DFT results

With AM05, we obtain for Hg₂SnGeAsP₃ (#1) (remark: doubtful: it includes the strain energy of another functional's geometry) a Hg₂SnGeAs₄–Hg₂SnGeP₄ mixing energy (I-4 endmembers as reference) of 1.143 meV/atom.